First-principles data

Calculations on P6_3mc aluminum nitride (11-20) with a Pm-3m LuMg(110) overlayer with r2SCAN+rVV10 yield a shortest interatomic distance across the interface of 2.20 angstrom and an interfacial dipole energy of 0.297 eV. Calculations on F-43m zinc sulfide (100) with a Pm-3m cobalt aluminide (110) overlayer, lattice match 2 with r2SCAN+rVV10 yield a shortest interatomic distance across the interface of 2.10 angstrom and an interfacial dipole energy of -1.66 eV. With r2SCAN+rVV10, we obtain for P-43m copper tantalum selenide (100) with a Fm-3m calcium oxide (100) overlayer a shortest interatomic distance across the interface of 1.85 angstrom. Calculations on Pmc2_1 AlGaN2(100) [wurtzite (11-20)] with a Pm-3m ZrRh3(110) overlayer with r2SCAN+rVV10 yield a shortest interatomic distance across the interface of 2.01 angstrom and an interfacial dipole energy of -0.240 eV. Calculations on Fm-3m calcium oxide (100) with a P6_3/mmc technetium(0001) overlayer with r2SCAN+rVV10 yield a shortest interatomic distance across the interface of 2.39 angstrom and an interfacial dipole energy of 2.74 eV. Calculations on F-43m zinc sulfide (100) with a P2_12_12 Pd7Se4(100) overlayer with r2SCAN+rVV10 yield a shortest interatomic distance across the interface of 2.40 angstrom and an interfacial dipole energy of 0.0233 eV. Calculations on Cmcm TaB(010) on F-43m BAs(110) with r2SCAN+rVV10 yield a shortest interatomic distance across the interface of 2.29 angstrom and an interfacial dipole energy of -0.848 eV. Calculations on I4/mmm terbium oxytelluride (102) with a P6_3/mmc Ta2AlC(0001) overlayer with r2SCAN+rVV10 yield a shortest interatomic distance across the interface of 2.13 angstrom and an interfacial dipole energy of 2.44 eV. With r2SCAN+rVV10, we obtain for Fm-3m potassium selenide (111) with a Fm-3m scandium monoselenide (100) overlayer a shortest interatomic distance across the interface of 2.81 angstrom and an interfacial dipole energy of 1.78 eV. With r2SCAN+rVV10, we obtain for Pm-3m strontium titanate (100) with a P4/mmm iron platinum (001) overlayer a shortest interatomic distance across the interface of 1.93 angstrom and an interfacial dipole energy of -0.0502 eV. Calculations on Fm-3m magnesium sulfide (100) with a Fd-3m YRh2(110) overlayer, lattice match 2 with r2SCAN+rVV10 yield a shortest interatomic distance across the interface of 2.28 angstrom and an interfacial dipole energy of 0.425 eV. With r2SCAN+rVV10, we obtain for F-43m zinc selenide (110) with a P-6m2 tantalum nitride (10-10) overlayer a shortest interatomic distance across the interface of 2.15 angstrom and an interfacial dipole energy of -0.252 eV. With r2SCAN+rVV10, we obtain for C2/c strontium dialuminate (001) with a F-43m cadmium telluride (110) overlayer a shortest interatomic distance across the interface of 2.17 angstrom and an interfacial dipole energy of -1.14 eV. With r2SCAN+rVV10, we obtain for P2_1/c zirconia(111) with a P6_3/mmc nickel antimonide (10-11) overlayer a shortest interatomic distance across the interface of 1.88 angstrom and an interfacial dipole energy of 0.323 eV. With r2SCAN+rVV10, we obtain for Ima2 Sr2In2O5(100) with a Pm-3m potassium zinc fluoride (110) overlayer a shortest interatomic distance across the interface of 1.89 angstrom. Calculations on Fm-3m calcium sulfide (100) with a Fm-3m erbium arsenide (100) overlayer, lattice match 2 with r2SCAN+rVV10 yield a shortest interatomic distance across the interface of 2.94 angstrom and an interfacial dipole energy of 0.592 eV. Calculations on F-43m zinc sulfide (110) with a C2/m CuAl(10-1) overlayer with r2SCAN+rVV10 yield a shortest interatomic distance across the interface of 2.27 angstrom and an interfacial dipole energy of -0.422 eV. With r2SCAN+rVV10, we obtain for Pnma germanium selenide (100) with a Fm-3m gold(111) overlayer a shortest interatomic distance across the interface of 2.60 angstrom and an interfacial dipole energy of 0.683 eV. Calculations on P6_3/mmc boron nitride (0001) with a P6_3mc gallium nitride (0001)B overlayer, lattice match 2 with r2SCAN+rVV10 yield a shortest interatomic distance across the interface of 3.14 angstrom. Calculations on Fm-3m Rh(100) on P-43m Cu3TaTe4(100) with r2SCAN+rVV10 yield a shortest interatomic distance across the interface of 2.57 angstrom and an interfacial dipole energy of 0.629 eV. Calculations on Fm-3m barium oxide (100) with an I4/mcm dimolybdenum boride (001) overlayer with r2SCAN+rVV10 yield a shortest interatomic distance across the interface of 1.43 angstrom and an interfacial dipole energy of 3.25 eV. Calculations on Fm-3m magnesium sulfide (100) with a Fm-3m yttrium dodecaboride (100) overlayer with r2SCAN+rVV10 yield a shortest interatomic distance across the interface of 2.02 angstrom and an interfacial dipole energy of 1.37 eV. Calculations on Fd-3m lanthanum stannate (100) with a F-43m zinc sulfide (100) overlayer with r2SCAN+rVV10 yield a shortest interatomic distance across the interface of 1.97 angstrom. Calculations on R3m germanium telluride (11-20) with a Pm-3m NbRh3(100) overlayer with r2SCAN+rVV10 yield a shortest interatomic distance across the interface of 2.35 angstrom and an interfacial dipole energy of -0.0653 eV.